Computed values

Formula; Symmetry; Case; Functional; Remark; Result
Pd3S2; R32; (0001) surface, 10.3 Å film; HSE06; -; E_vac − E_F 5.51 eV
Ba₄Zn₃Ge; Pmm2, #25; neutral Zn-on-Ge antisite defect, 32-atom cell, from the pure elements; r²SCAN+SOC; doubtful: it includes the strain energy of another functional's geometry; E_form 0.78 eV